[r2SCAN molecular dynamics] bare Al(110), recoil ejection of Al from the surface, kick along the outward normal to the Al atom, which has 7 Al-Al bonds to the surface and is outermost, 0.90 nm² cell at 0 K (remark: not checked against measurements): outward kinetic energy left to the Al once it has escaped (estimated after a recoil of 4.102 eV) = 0.14 eV, outward kinetic energy left to the Al once it has escaped (estimated after a recoil of 5.673 eV) = 1.75 eV
[HSE06] wurtzite Al0.67Sc0.33N with Be on 8.33% of the cation sites and O on 8.33% of the anion sites, stress-free, one quasi-random Al28Sc16Be4N44O4 cell (remark: not checked against measurements): lattice constant a = 3.258 Å, lattice constant c = 4.949 Å
[harmonic transition-state theory on RPBE//rev-vdW-DF2] the reaction Co(CO)(NO)* → Co(NO)* + CO* on Si-terminated CoSi2(111) (remark: no saddle, as the path falls straight to the products): log10 of the forward rate constant in s⁻¹ (200 °C) = 9.7, log10 of the forward rate constant in s⁻¹ (300 °C) = 10.5, log10 of the forward rate constant in s⁻¹ (400 °C) = 11.0, log10 of the backward rate constant in s⁻¹ (300 °C, per site at unit coverages) = 0.2
[RPBE at r2SCAN's lattice] monoclinic HfO2 (space group P21/c), Al on Hf's site, charge -1, C1 symmetry: mean distance from Al to 2 O neighbours (for the defect's Al) = 1.904 Å
[ωB97M-V//ωB97X-D3(BJ)] dissociative electron ionisation of an isolated HfF2 molecule into HfF⁺, atomic fluorine and 2 outgoing electrons (remark: not checked against measurements; the spin-orbit correction may lower a closed shell slightly too much; spin-contaminated): thermochemical threshold energy at 0 K = 13.86 eV
[RPBE on rescaled r2SCAN geometries] NbAs (space group I41md), free-standing 0.59 nm thick (001) film, 4 atomic layers, unlike faces with the top one Nb-terminated, 300 K, current along the less conductive in-plane <100> axis (remark: not checked against measurements): ballistic conductance per width = 2.76 G₀/nm, ballistic conductance per cross-sectional area = 0.360 ×10¹⁵ S/m², ratio to the bulk's ballistic conductance per area = 6.73, ratio to the bulk's conductivity (at the same constant relaxation time) = 3.91, share of the ballistic conductance in the majority spin channel = 55 %
[r2SCAN-D4//ωB97X-D3(BJ)] gas-phase dissociative electron attachment e⁻ + HfF4(PMe3) → HfF3(PMe3)⁻ + F (remark: not checked against measurements): thermochemical threshold energy at 0 K = 6.66 eV
[DD-PBE0] interstitial O in amorphous In-Ga-Zn oxide (In:Ga:Zn = 1:3:6), at a site where it rests at charge 0 as a peroxide ion, with O bonded to Zn at 1.96 Å, Zn at 1.98 Å, and O bonded to Zn at 2.01 Å, Zn at 2.07 Å, Fermi level at the conduction band minimum, against ½O2 (remark: a learned potential made the glass; not checked against measurements, and a related check on crystals missed; a single hole may be bound too weakly; one site in one model): formation energy (charge -1) = -0.46 eV
[rev-vdW-DF2//r2SCAN+rVV10] pristine Cu(111), reaction [C4H9S]* + HfCl4 → Cl* + [C4H9S]HfCl3 at a full inhibitor layer of butanethiol (bound by BuSH → C4H9S* + ½ H2; 6.1 per nm²), less one molecule per cell,, 1.48 nm² cell (remark: not checked against measurements; the separated products may be too high): reaction energy (from the separated reactants to the separated products) = 0.79 eV
[rev-vdW-DF2//r2SCAN+rVV10] pristine W(110), reaction [C6H13S]* + Hf(NMe2)4 → NMe2* + [C6H13S]Hf(NMe2)3 (Hf(NMe2)4 = tetrakis(dimethylamido)hafnium) at a full inhibitor layer of hexanethiol (bound by HexSH → C6H13S* + ½ H2; 6.1 per nm²), 1.48 nm² cell (remark: not checked against measurements; from a constrained structure, not a true saddle): transition-state energy (relative to the separated reactants) = 11.65 eV, activation barrier (from the adsorbed state) = 11.98 eV
[r²SCAN] alpha-aluminium oxide (space group #167), P_{Al}, net spin 1 μB at charge +1 and 0 μB at charge 0 (remark: one charge is never the lowest (negative U)): mass-weighted displacement ΔQ between the charge states (+1/0) = 1.57 amu^½ Å, largest displacement of an atom between the charge states (+1/0) = 0.14 Å
[transition-state theory on HSE06-D3(BJ)//r2SCAN+rVV10] amorphous SiO2 surface with an OH density of 4.1 nm⁻², reaction [C2H3O2]* + Hf(NEtMe)4 → NEtMe* + [C2H3O2]Hf(NEtMe)3 (Hf(NEtMe)4 = tetrakis(ethylmethylamido)hafnium) at a full inhibitor layer of acetic acid (bound by AcOH + OH* → C2H3O2* + H2O; 3.4 per nm²), less one molecule per cell,, 1.45 nm² cell, gas at 10 Pa (remark: not checked against measurements; from a constrained structure, not a true saddle; one patch of a glass that a learned potential made; the slab has a lower form; with estimated vibrations): log10 of the rate constant of the reaction from the adsorbed state in s⁻¹ (250 °C) = 5.9
[ωB97M-V//ωB97X-D3(BJ)] gas-phase dissociation ZnH(SMe)⁻ → Zn(SMe) + H⁻ (remark: not checked against measurements): dissociation energy at 0 K = 2.69 eV
[LDA on r2SCAN geometries] InAs (indium(III) arsenide) (space group #186), T2-type planar fault (I3) lying on (0001): step in an electron's potential energy across the fault (going towards the cation face) = -0.012 eV
[rev-vdW-DF2] clean Si(111)-2×2 with adatoms, band of the Si-H stretch of SiH bonded to four Si (one mode per cell) at the reacting site after the step SiH4(g) → SiH3* + H* (at an adatom and the nearest rest atom (bare Si and bare Si)), 1.5 nm² cell (remark: not checked against measurements; the product may have lower forms): infrared intensity (per cell, field normal to the surface) = 49 km/mol
[ωB97X-D3(BJ)] gaseous HfHCl2⁺, singlet, cation of: dichlorohydridohafnium: harmonic wavenumber (mode 1 of 6 in ascending order) = 103 cm-1, harmonic wavenumber (mode 2 of 6 in ascending order) = 350 cm-1, harmonic wavenumber (mode 3 of 6 in ascending order) = 440 cm-1, harmonic wavenumber (mode 4 of 6 in ascending order) = 460 cm-1, harmonic wavenumber (mode 5 of 6 in ascending order) = 572 cm-1, harmonic wavenumber (mode 6 of 6 in ascending order) = 1814 cm-1
[harmonic transition-state theory on optB88-vdW//rev-vdW-DF2] dissociation of adsorbed HN(CH3)2 into adsorbed CH3NHCH2 and H on Ir(111) (remark: the same calculation in rev-vdW-DF2 missed its lab check on barriers): log10 of the forward rate constant in s⁻¹ (200 °C) = 4.5, log10 of the forward rate constant in s⁻¹ (300 °C) = 5.9, log10 of the forward rate constant in s⁻¹ (400 °C) = 6.9, log10 of the backward rate constant in s⁻¹ (300 °C, per site at unit coverages) = 3.6, log10 of the reaction probability per collision from the gas (300 °C) = 0.0
[HSE06 on r2SCAN geometries] amorphous 3:1:1 indium-gallium-zinc oxide, O atom (bonded to 3 In; to 3 In and 1 Zn without the defect; 3.04 Å from the defect) at interstitial H (charge -1; as a hydroxyl; nearest metals In at 2.6 Å, In at 2.6 Å, In at 3.2 Å, Ga at 3.3 Å and Zn at 3.7 Å) (remark: such values missed their lab check; a learned potential made the glass; metals trap two of the electrons, and in HSE06 such forms are almost never as stable as charge +1): quadrupole coupling C_Q of ¹⁷O = 4.77 MHz
[PBE0-D3(BJ)//ωB97X-D3(BJ)] gas-phase dissociative ionization e⁻ + CdMe2 → CdMe⁺ + CH3 + 2 e⁻ (remark: not checked against measurements): thermochemical threshold energy at 0 K = 9.65 eV
[transition-state theory on r2SCAN+rVV10] BPSG with an atomic ratio B:P:Si = 3:2:14 (modeled as Si28B6P4O75), reaction Si-O + H2 → Si-H + H-O of one molecule with one Si-O bond, at one 1.62 Å bond picked for a low product, with the attacked Si bonded to 4 O, and the leaving O to 1 B and 1 Si at an angle of 121° to the bond (remark: not checked against measurements; the glass is a bond-switching model; other bonds change too; may be several orders of magnitude too high; no tunnelling or back reaction): log10 of the rate constant in s⁻¹ (once the molecule is beside the bond, 25 °C) = -27.7
[r2SCAN+rVV10] F/Mo(110) with 10.7 F atoms nm⁻² adsorbed on the originally clean surface, 0.84 nm² cell (remark: from a provisional projection): mean F-Mo ICOHP (added F bonded to 2 Mo) = -2.83 eV, mean F-Mo bond order ICOBI (added F bonded to 2 Mo) = 0.31
[TASK] Si dangling bond (backed by two Si and one O) near the interface of SiO2 on Si(001) under 1.5% biaxial tension, 0.8 Å into the Si from interface 2 (remark: one site in one model; the same calculation in HSE06 failed its lab check): effective correlation energy U (charge 0) = 0.99 eV
[B3LYP-D4/C-PCM with no outer waters] aqueous species Ru(C6H5O)(H2O)5²⁺, octahedral, doublet, ligand bound by 1 phenolic O; ligand, in any protonation state: phenolate: O-H bond length of the most positive H = 0.974 Å, zero-point energy = 584.7 kJ/mol, coordination number of Ru = 6
[PBE0-D3(BJ)//ωB97X-D3(BJ)] reaction GaH2(NH2)(g) + e⁻ → GaH(NH2)⁺(g) + H⁻(g) + e⁻ (remark: not checked against measurements): thermochemical threshold energy at 0 K = 9.57 eV
[PBEsol] tetragonal (P42/nmc) Hf0.5Zr0.5O2 co-doped with Y on 6.25% and Ce on 3.12% of the cation sites, with compensating vacancies on 1.56% of the O sites, stress-free, one quasi-random Zr15Hf14Y2CeO63 cell (remark: not checked against measurements): computed band gap (counting any defect levels) = 2.2 eV
[RPBE//r2SCAN+rVV10] clean Si(001)-2x1, one Ge in the nearest non-bonded like site of the top layer, reaction SiH4(g) → SiH3* + H* (dissociative adsorption) at the two atoms of one dimer (bare Si and bare Si), 2.36 nm² cell (remark: not checked against measurements): adsorption energy before reaction (negative if bound) = 0.15 eV, reaction energy (from the separated reactants to the product) = -1.66 eV
[r2SCAN+rVV10 on rescaled rev-vdW-DF2 geometries] substitutional Ti at the Mo site 3.1 Å below the Si-terminated (112) surface of tetragonal MoSi2 (remark: the same calculation in rev-vdW-DF2 missed its lab check on pure metals): substitution energy (Ti taken from solid Ti, Mo returned to solid Mo) = 0.41 eV, segregation energy (from the like site 5.0 Å deep, negative if this site is favored) = -0.14 eV
[CCSD(T)//ωB97X-D3(BJ)] dissociative attachment process e + SeOF4 → F + SeOF3⁻ in the gas phase (remark: not checked against measurements): thermochemical threshold energy at 0 K = -1.88 eV
[HSE06 on r2SCAN geometries] amorphous 10:1:1 indium-gallium-zinc oxide, O atom (bonded to 3 In and 1 Zn; 3.60 Å from the defect) at interstitial H (charge +1; as a hydroxyl; nearest metals In at 2.5 Å, In at 2.6 Å, In at 2.7 Å, In at 2.9 Å and In at 3.1 Å) (remark: such values missed their lab check; a learned potential made the glass; includes a lasting rearrangement of the glass): quadrupole coupling C_Q of ¹⁷O = 2.21 MHz
[PBEsol + Boltzmann transport with a constant mean free path] SrHg2Sn2 (space group C2/m), r2SCAN structure, axes b < c < a (remark: the same calculation in r2SCAN missed its lab check): apparent carrier density from the size of the mean Hall coefficient at 295 K = 1.16 ×10²² cm⁻³, Hall mobility at 295 K per nm of mean free path = 1.41 cm²/(V s)
[harmonic transition-state theory on RPBE//rev-vdW-DF2] the reaction IrCl3* + H* → IrCl2* + HCl* on Si-terminated IrSi(011) (axes b < a < c) (remark: a bond is so stretched that an adsorbate may be little more than its pieces; a lower path, on which other bonds change too, may exist): log10 of the forward rate constant in s⁻¹ (200 °C, per site at unit coverages) = 4.8, log10 of the forward rate constant in s⁻¹ (300 °C, per site at unit coverages) = 6.4, log10 of the forward rate constant in s⁻¹ (400 °C, per site at unit coverages) = 7.4
[BEEF-vdW on rescaled rev-vdW-DF2 geometries] substitutional Ni at a lattice site 2.2 Å below the stepped Rh(211) surface (remark: the same calculation in rev-vdW-DF2 missed its lab check on pure metals): substitution energy (Ni taken from ferromagnetic solid Ni, Rh returned to solid Rh) = 0.06 eV, segregation energy (from the like site 4.5 Å deep, negative if this site is favored) = -0.14 eV